Cs2AgScCl6 (P4/mmm) was studied in GGA-PBE, where its volume equals 31.0 Å³/atom.